DFT results

DFT (r2SCAN) predicts that the (112) surface of Mo2Si [I4/mcm] has a surface energy of 2.5 J/m^2. DFT (r2SCAN) gives the (311) facet of Mg₅Pd₁₀Si₁₆ [F-43m, no. 216] a surface energy of 1.3 J/m^2. DFT (r2SCAN) predicts that the (211) facet of Rh2O3(II)-type indium sesquioxide has a surface energy of 1.4 J/m^2. DFT (r2SCAN) predicts that the (011) facet of Tb₆Ni₂Hg [Immm, no. 71] (non-spin-polarized) has a surface energy of 1.1 J/m^2.